SiO2, O recoil, α-quartz structure, bonded to 2 Si, 180-atom cell at 0 K, kicked about 3° off [10-10], 28° from pointing at a bonded neighbour, on a line that passes 0.8 Å from the Si atom 1.4 Å ahead, one trajectory after a recoil of 35.7 eV by r2SCAN molecular dynamics -> distance between the recoiling atom and its original site 27.77 fs into the recoil 2.93 Å, distance between the recoiling atom and its original site 41.25 fs into the recoil 3.33 Å, distance between the recoiling atom and its original site 63.06 fs into the recoil 3.36 Å, distance between the recoiling atom and its original site 94.01 fs into the recoil 3.04 Å, distance between the recoiling atom and its original site 140.12 fs into the recoil 2.63 Å, distance between the recoiling atom and its original site 208.23 fs into the recoil 2.19 Å